With MACE-MPA-0 (machine-learned potential), we obtain for TiBiFe2O6 (R3) (remark: not the ground state) an atomic volume of 12.2 Å3/atom.